Computed values

r2SCAN (VASP) gives V on C's site at the intrinsic stacking fault on (111) in C (space group Fd-3m) (charge +1) a Bader charge on V at the site closest to the fault plane of 1.5 e, a closest vanadium–carbon contact at the position nearest the plane of the fault of 1.768 Å, a distance of the V atom from its nominal position when occupying the site nearest the fault plane of 0.56 Å, a vanadium Bader net charge away from the fault (bulk-like site) of 1.5 e, a distance from V to its nearest C neighbor in the bulk-like region far from the fault of 1.758 Å and a V off-site displacement (far from the fault plane) of 0.54 Å. DFT (r2SCAN) gives a substitutional vanadium dopant in Cu (space group Fm-3m) (108-site supercell) a q_Bader(V) of 1.02 e, a closest V-Cu contact of 2.56 Å, a displacement of V from the ideal lattice site of 0.00 Å, a V coordination number (CN) of 12, an Ω_rel of 4.0 Å³ and a mean diagonal elastic dipole component (P_11 + P_22 + P_33)/3 of 4.1 eV.